Simulation summary

## intralayer Se interstitial in freestanding monolayer 2H-WSe2 under 4% biaxial tensile strain
hybrid DFT (HSE06) results
q at E_F = E_VBM + E_g/2: 0.00 e
largest stable q (signed): 1 e
lowest accessible stable charge state q: 0.00 e

## O_S in free-standing monolayer 2H-MoS2 under 2% biaxial compressive strain
hybrid DFT (HSE06) results
q at E_F = E_VBM + E_g/2: 0.00 e
unique stable charge state: 0.00 e